Computed values

Crystal	Space group	System	Functional	Remark	Result
hydroxylated (101) surface of α-cristobalite SiO₂, 4.9 OH nm⁻², all single silanols	-	reaction O-Ni(C5H5)* + N2H4 → O-Ni(NHNH2)* + CpH (co-reactant's ligand exchange; following O-H* + NiCp2 → O-Ni(C5H5)* + CpH; the grafted Ni is bonded to one O of the surface), A = 1.63 nm² per surface cell	RPBE//r2SCAN+rVV10	r2SCAN+rVV10 missed its lab check on barriers	energy barrier measured from the adsorbed state 1.75 eV; energy of the transition state above the separated reactants 1.39 eV; backward barrier from the adsorbed products 0.14 eV; overall energy barrier including desorption (largest rise from any state to a later one) 1.75 eV
wurtzite AlN	P63mc	Mg on Al's site next to Zn on Al's site, in its lowest form at each charge	hybrid DFT (HSE06)	the spin is unsure; not checked against measurements	(+1/0) charge transition level above the VBM 0.17 eV; pressure derivative of the (+1/0) level position above the valence-band maximum -4 meV/GPa; pressure derivative of the (+1/0) level depth below the conduction-band minimum 47 meV/GPa
HfO₂	-	hafnium recoil atom, m-phase (baddeleyite), a < b < c, β = 99°, 7 oxygen neighbours, supercell of 192 atoms at 0 K, launched along [-0.6 -0.44 1], 25° from pointing at a bonded neighbour, closest approach of the path line 0.9 Å to the O atom 2.0 Å ahead, single 17.2 eV recoil event	r2SCAN molecular dynamics	may be off, as a trajectory didn't conserve energy well	elapsed time t at peak PE 109.8 fs; distance of the primary knock-on atom (PKA) from its initial position when the potential energy is highest 1.38 Å; shortest Hf-Hf interatomic distance in the supercell during the trajectory 2.43 Å; minimum Hf–O pair separation r_min attained in the simulation box 1.75 Å; shortest O-O interatomic distance in the supercell during the trajectory 2.14 Å
reaction chd* → cyclo[CH2CHCHCHCHCH]* + H* on Ru(0001) precovered with 1.9 (MeCp) per nm²	-	1.59 nm² cell, chd: 1,3-cyclohexadiene	RPBE//rev-vdW-DF2	the clean surface's cell may differ in width	transition-state energy relative to that on the clean surface, both referenced to the gas phase 0.83 eV
2×1-reconstructed Si₀.₅Ge₀.₅(100) with one H on each dimer atom, modified by adding O at 3.3 per nm²	-	recoil ejection of SiO2 from the surface, collective outward-normal kick to SiO₂ including bridging ligands, 1 Si-Ge, 1 Si-O and 2 O-Si surface bonds, Si 2.69 Å below the highest atom, 1.22 nm² cell, 0 K	HSE06 on r2SCAN geometries	not checked against measurements	unrelaxed removal energy of neutral SiO₂ (all atoms fixed) 13.66 eV
isolated Ni adatom on Cu(100) under 1.5% biaxial tensile strain	-	-	transition-state theory on PBEsol with r2SCAN+rVV10's prefactor	not checked against measurements; the prefactor is assumed, and may be tenfold off	exchange rate per path with a surface atom at 25 °C 250 s⁻¹; exchange rate per path with a surface atom at 100 °C 28000 s⁻¹; exchange rate per path with a surface atom at 250 °C 5.8e+06 s⁻¹; exchange rate per path with a surface atom at 400 °C 1.1e+08 s⁻¹
cubic Ni	Fm3̄m	freestanding 1.4-nm-thick (111)-oriented thin film, number of atomic layers: 7, T: 300 K, transport axis: [101̄]	RPBE on rescaled PBEsol geometries	not checked against measurements	width-normalized ballistic conductance at ΔEF = -0.2 eV 27.9 G₀/nm; width-normalized ballistic conductance at ΔEF = -0.1 eV 27.8 G₀/nm; width-normalized ballistic conductance at ΔEF = +0.1 eV 29.5 G₀/nm; width-normalized ballistic conductance at ΔEF = +0.2 eV 27.1 G₀/nm
zinc-blende BP	F-43m	Rh on B's site	r2SCAN with HSE06 band edges	not converged with the cell's size	zero-phonon line (ZPL) for hole capture at q = 0 0.98 eV; reorganisation energy λ for hole capture by a centre of charge 0 0.32 eV; ⟨ħω⟩ (h⁺ capture, initial q = 0) 38 meV; lower limit on the Huang–Rhys factor for hole capture by a center of charge 0 8.3; classical energy barrier for hole capture by multiphonon emission at charge 0 0.34 eV; spectral width of the emission at room temperature (h⁺ capture, initial q = 0) 0.33 eV